Within DFT (LDA), eta-manganese(II) nitride [I4/mmm, No. 139] (ε_[001] = -2.4%, uniaxial) is found to have a calculated E_gap of 0.00 eV.